- SmCuO3 (R-3c): r2SCAN+U with independent particles and r2SCAN+U's gap, where absorption reaches 1 per μm (remark: by direct transitions alone, 0.28 eV above the indirect gap) optical absorption edge taken at α = 1 μm⁻¹ 1.16 eV
- LaBr3 (R-3), no spin: r²SCAN formation energy -2.22 eV/atom; vs experimental value: LaBr3 (P63/m): formation enthalpy -2.3503 eV/atom (298 K)
- GaNaSb4 (Pnma, no. 62), temperature: 300: r2SCAN+rVV10 lattice contribution to the thermal conductivity at 300 K, maximized over direction (Boltzmann equation, r2SCAN functional) 1.46 W/(m·K), mean κ_lat at 300 K with no phonon–isotope scattering (r2SCAN phonon BTE) 0.81 W/(m·K), relative weight of four-phonon processes in the scattering of heat-conducting phonons at 300 K (r2SCAN Boltzmann transport) 16.7 %, thermal-conductivity-weighted median phonon mean free path at 300 K from r2SCAN BTE calculations 8.4 nm, r2SCAN phonon thermal conductivity in the a direction at 300 K from Boltzmann transport theory 0.48 W/(m·K), κ_lat,b (300 K, BTE, r2SCAN) 1.46 W/(m·K)
- Zn2MgN2 (Ibca, no. 73): r²SCAN theoretical density 5.23 g/cm^3, decomposition energy (negative if stable) 0 meV/atom, crystal binding energy relative to isolated atoms 3.20 eV/atom
- MgAl2GeN4 (Cmc21): r²SCAN net spin moment 0.00 μB per atom
- Bi3DyPbSi3O13 (P3, no. 143): HSE06 (remark: 4f levels left out) calculated band gap E_g 5.00 eV
- TaLuO4 (I41md, no. 109): HSE06 formation energy -3.28 eV/atom
- WSrO4 (I41/amd, no. 141): HSE06 calculated band gap E_g 6.15 eV
- MnP-type RhGe: PBEsol defect-free London length λ_L 70 nm, coherence length ξ of the defect-free superconductor 160 nm, superconducting gap anisotropy on the Fermi surface 71 %
- MgGaGeAs3 (Cc): r2SCAN+rVV10 theoretical density 4.54 g/cm^3, decomposition energy (negative if stable) 27 meV/atom, crystal binding energy relative to isolated atoms 3.37 eV/atom
- Ta5AlSb2 (I4/mcm): r2SCAN+rVV10 elastic shear modulus 103 GPa, elastic modulus 263 GPa
- Lu2O3 (R-3c, no. 167), temperature: 300, mass of: O, mass: 4.0: Boltzmann equation in r2SCAN, with O's mass set to 4 directionally averaged κ_L at 300 K from the r2SCAN phonon BTE with one element's mass altered 26.94 W/(m·K), lattice thermal conductivity along the most conductive direction at 300 K (BTE, r2SCAN, atomic mass of one element changed) 28.14 W/(m·K), smallest principal component of the lattice thermal conductivity tensor at 300 K from the Boltzmann transport equation with r²SCAN and a modified mass for one element 24.53 W/(m·K), κ_lat anisotropy ratio (max/min) at 300 K from the r2SCAN phonon BTE with mass substitution on a single element 1.15, orientationally averaged lattice thermal conductivity κ_l at 300 K with monoisotopic elements and mass substitution on one species (Peierls–Boltzmann equation, r2SCAN) 26.95 W/(m·K), mean fractional linewidth ⟨Γ/ω⟩ at T = 300 K from the phonon BTE (r2SCAN, one element assigned a different mass) 1.00 %
- MoBeO4 (P-43m, no. 215): r²SCAN average volume per atom 10.3 A^3/atom
- BiTl (P4/mmm, no. 123): r2SCAN+rVV10 elastic shear modulus 15 GPa, elastic modulus 39 GPa
- Na3Li3As2 (Cmce): DD-RSH-CAM with spin-orbit coupling calculated band gap E_g 1.66 eV
- Bi2PbAl9Sb7Te (R3m, no. 160): r²SCAN decomposition energy (negative if stable) 17 meV/atom